DFT results

Crystal, Space group, Functional, Lowest optical phonon frequency at Γ (imaginary shown as negative) [cm^-1]
Al5N2AsSb2, "Cm, monoclinic", DFT-r2SCAN, 66.57